DFT results

Formula & Space group & System & Functional & Remark & Maximum zone-center phonon frequency (no LO-TO splitting) [cm⁻¹] \\
\hline
SrRhSn & P4/nmm & - & MACE-MPA-0 (machine-learned potential) & without LO-TO splitting & 164 \\
Ba$_4$CoCuO$_6$ & C2/m & - & PBEsol & without LO-TO splitting & 628 \\
YGaH6 & R-3m & - & rVV10 & without LO-TO splitting & 1563 \\
Fe$_5$NiGa$_2$ & I4/mmm & (100) biaxial strain, ε$_∥$ = -3%, ε$_⊥$ = 0 & r²SCAN & without LO-TO splitting & 352 \\
ordered Cd$_{0.5}$Zn$_{0.5}$S$_{0.75}$Te$_{0.25}$ & R3m & - & LDA & without LO-TO splitting & 338 \\
La$_2$PtPb$_3$ & Imm2 & - & PET-OMAD-S (machine-learned potential) & without LO-TO splitting & 127 \\
TaNb$_2$RuN$_4$ & Pmm2 & - & PBEsol & without LO-TO splitting & 655 \\
L12 CrNi$_3$ & - & uniaxially strained by -2% along [001] & MEAM (force field) & without LO-TO splitting & 283 \\
InGaNBi & P3m1 & - & AM05 & without LO-TO splitting & 515 \\
Sr$_3$STe$_2$ & P-3m1 & - & PET-OMAD-S (machine-learned potential) & without LO-TO splitting & 209 \\
AgTlSe & Pnma & - & PBEsol & without LO-TO splitting & 161 \\
InGaO$_3$ & Cmc2$_1$ & uniaxially strained by -0.75% along [100] & HSE06+D3(BJ) & without LO-TO splitting & 746 \\
NiTe$_5$ & Cmmm & under 1.5 GPa & rVV10 & without LO-TO splitting & 194 \\
K$_2$MoOBr$_5$ & I4mm & - & PBEsol & without LO-TO splitting & 957 \\
ordered Mg$_{0.25}$Hg$_{0.75}$S & I-42m & - & HSE06 & without LO-TO splitting & 333 \\
L21 Co$_2$FeAl & - & uniaxially strained by -2.4% along [001] & HSE06 & without LO-TO splitting & 362 \\
HgBe2SSe2 & P3m1 & - & r²SCAN & without LO-TO splitting & 599 \\
Mo2AlSb3 & P-4m2 & - & PBEsol & without LO-TO splitting & 355 \\
MoRuSi & I4mm & - & PET-OMat-S (machine-learned potential) & without LO-TO splitting & 366 \\
Cu2HgGeS2Te2 & Fmm2 & +1.6% biaxial strain in the (010) plane & PET-OMat-S (machine-learned potential) & without LO-TO splitting & 281 \\
ordered AgBiS$_{1.5}$Se$_{0.5}$ & C2 & in the unit cell of Ag$_2$Tl$_2$S$_3$Se & PBEsol & without LO-TO splitting & 300 \\
AgNCO & Cmcm & +1% biaxial strain in the (100) plane & rVV10 & without LO-TO splitting & 2091 \\
GaAlN2 & I-42d & -2.25% biaxial strain in the (001) plane, other dimensions held & r²SCAN & without LO-TO splitting & 779 \\
LaY$_2$Cu & P4mm & - & BEEF-vdW & without LO-TO splitting & 133 \\